{"formula": "bixbyite indium sesquioxide", "sg": "Ia3̄", "case": "P incorporated on the O sublattice, charge +2, spin 1/2, about C1 symmetry, nucleus: In with 4 O at 2.07 to 2.17 Å and 1 P at 2.36 Å, 2.36 Å from the atom with the most spin", "xc": "HSE06", "remark": "this charge is never the stable one", "quadrupole coupling eQVzz/h of ¹¹⁵In [MHz]": -175, "field-gradient asymmetry η": 0.15, "net spin on the atom (in its Voronoi cell) [electrons]": 0.005, "net s spin on the atom (in its PAW sphere) [electrons]": -0.004, "net p spin on the atom (in its PAW sphere) [electrons]": -0.002, "net d spin on the atom (in its PAW sphere) [electrons]": 0.003}